First-principles data

melt-quenched amorphous Co₀.₅Fe₀.₃₈B₀.₁₂; r²SCAN (remark: a learned potential made the glass); density (d) 8.082 g/cm^3; mean coordination number (MCN) 12.3; average bond length d_avg 2.479 Å; E_form 0.0370 eV atom⁻¹